Simulation summary

slab model of the tetragonal HfO2 (001) surface (P42/nmc, free-standing, 6 cation layers), indexed on a 3.6 × 3.6 × 5.2 Å cell, 1×2 cell, bare; r2SCAN+rVV10 (remark: not checked against measurements; it may have no barrier to the lower form; only metastable; the k-mesh can miss a band edge); EA (bulk band edge, mean of both faces) 3.15 eV
slab model of the tetragonal ZrO2 (101) surface (P42/nmc, free-standing, 3 cation layers), indexed on a 3.6 × 3.6 × 5.2 Å cell, with 4 × (O replaced by 2 F) on each face per 45 Å² cell; one-shot HSE06 on r2SCAN+rVV10 orbitals and geometries (remark: not checked against measurements; it may have no barrier to the lower form; only metastable; the k-mesh can miss a band edge); EA (bulk band edge, mean of both faces) 5.21 eV
unsupported 6-cation-layer (010) slab cleaved from ferroelectric o-Hf0.5Zr0.5O2 (Pca21), polar axis c, Hf and Zr in alternate planes, with 3 H2O taken up on each face per 27 Å² cell; one-shot HSE06 on r2SCAN+rVV10 orbitals and geometries (remark: not checked against measurements; some molecules are loosely bound and turn easily; sensitive to the arrangement of H; the k-mesh can miss a band edge); EA (bulk band edge, mean of both faces) 1.29 eV